Simulation summary

## Li2Br3 [R-3c]
WC results
D(E) averaged from about 0.2 eV below to about 0.2 eV above E$_F$: 1.061 states/eV per atom

## orthorhombic MoNb$_2$N$_3$ [Immm, orthorhombic]
WC results
D(E) averaged from about 0.2 eV below to about 0.2 eV above E$_F$: 0.578 states/eV per atom

## rhombohedral Mg$_2$Cd$_2$Zn$_3$O$_7$ [R3m, rhombohedral], (0001) biaxial strain, ε = +1.2%
DFT-PBE results
computed direct gap E$_g$,dir: 0.190 eV

## orthorhombic Y$_3$BiO$_4$Se$_2$ [Amm2, orthorhombic]
DFT-PBE results
average electron effective mass: 0.93 mₑ

## orthorhombic Cd$_2$ZnSe$_2$Te [Immm, orthorhombic]
DFT (LDA) results
D(E) averaged from about 0.2 eV below to about 0.2 eV above E$_F$: 0.272 states/eV per atom

## tetragonal Ge$_2$ZrTiO$_6$ [I4mm, tetragonal]
DFT-PBEsol results
V/N: 13.2 A^3/atom

## trigonal IrNiCu [P3m1, trigonal]
DFT-PBEsol results
remark: doubtful: it includes the strain energy of another functional's geometry
formation enthalpy: 0.09 eV atom⁻¹

## hexagonal MoReSe$_4$ [P$\bar{6}$m2, hexagonal]
r²SCAN+rVV10 results
V/N: 20.7 A^3/atom